Calculated properties

NbMo2CN2 [Pm, monoclinic] was studied in DFT (PBEsol), where its smallest first-neighbour distance of nitrogen equals 1.970 angstrom and its distance from N to its farthest first-shell neighbor equals 2.155 angstrom. GaSc2YN4 [C2/m, monoclinic] was studied in DFT (PBEsol), where its smallest first-neighbour distance of nitrogen equals 2.133 angstrom and its distance from N to its farthest first-shell neighbor equals 2.488 angstrom. ScBN2 [C2/m, monoclinic] was studied in DFT (PBE), where its smallest first-neighbour distance of nitrogen equals 1.422 angstrom and its distance from N to its farthest first-shell neighbor equals 1.563 angstrom. Mo2NbZrN4 [P2/m, monoclinic] was studied in DFT (PBEsol), where its smallest first-neighbour distance of nitrogen equals 2.150 angstrom and its distance from N to its farthest first-shell neighbor equals 2.261 angstrom. Within DFT (PBEsol), Ga3Sc2YN6 [C2, monoclinic] is found to have a smallest first-neighbour distance of nitrogen of 2.051 angstrom and a distance from N to its farthest first-shell neighbor of 2.331 angstrom. AlGa2YN4 [Pm, monoclinic] was studied in DFT (PBEsol), where its smallest first-neighbour distance of nitrogen equals 1.837 angstrom and its distance from N to its farthest first-shell neighbor equals 2.283 angstrom. Within DFT (PBEsol), Ti4CN3 [C2/m, monoclinic] is found to have a smallest first-neighbour distance of nitrogen of 2.109 angstrom and a distance from N to its farthest first-shell neighbor of 2.128 angstrom. Sc2InAlN4 [C2/m] was studied in DFT (PBE), where its smallest first-neighbour distance of nitrogen equals 2.151 angstrom and its distance from N to its farthest first-shell neighbor equals 2.328 angstrom. GeSiN2O [Cm] was studied in DFT (PBE), where its smallest first-neighbour distance of nitrogen equals 1.725 angstrom and its distance from N to its farthest first-shell neighbor equals 1.852 angstrom. ordered Si0.5Ge2.5N4 [Pm, monoclinic] was studied in r2SCAN meta-GGA, where its smallest first-neighbour distance of nitrogen equals 1.734 angstrom and its distance from N to its farthest first-shell neighbor equals 1.870 angstrom. InScY6N8 [C2/m, monoclinic] was studied in DFT (PBE), where its smallest first-neighbour distance of nitrogen equals 2.341 angstrom and its distance from N to its farthest first-shell neighbor equals 2.454 angstrom. Within DFT (PBEsol), Zn2BiNbN4 [Pm] (+1.5% biaxial strain in the (010) plane) (remark: doubtful) is found to have a smallest first-neighbour distance of nitrogen of 1.812 angstrom. Zn2GeSiN4 [Pc, monoclinic] was studied in DFT (PBE), where its smallest first-neighbour distance of nitrogen equals 1.755 angstrom and its distance from N to its farthest first-shell neighbor equals 2.083 angstrom. SnGe3Si2N8 [Pm, monoclinic] was studied in DFT (PBE), where its smallest first-neighbour distance of nitrogen equals 1.702 angstrom and its distance from N to its farthest first-shell neighbor equals 2.033 angstrom. Within r2SCAN meta-GGA, Sc3InAlN5 [Cm] is found to have a smallest first-neighbour distance of nitrogen of 2.102 angstrom and a distance from N to its farthest first-shell neighbor of 2.366 angstrom. Within DFT (PBEsol), GaScYN3 [Cm, monoclinic] is found to have a smallest first-neighbour distance of nitrogen of 2.033 angstrom and a distance from N to its farthest first-shell neighbor of 2.494 angstrom. ZnGeN2 (zinc germanium dinitride) [R3m, rhombohedral] (+1% uniaxial deformation along [0001]) was studied in DFT (PBEsol) (remark: doubtful), where its smallest first-neighbour distance of nitrogen equals 1.783 angstrom. InSc2N3 [C2/m, monoclinic] was studied in DFT (PBEsol), where its smallest first-neighbour distance of nitrogen equals 2.194 angstrom and its distance from N to its farthest first-shell neighbor equals 2.340 angstrom. Zr3Si3N8 [C2] was studied in r2SCAN meta-GGA, where its smallest first-neighbour distance of nitrogen equals 1.698 angstrom and its distance from N to its farthest first-shell neighbor equals 1.849 angstrom.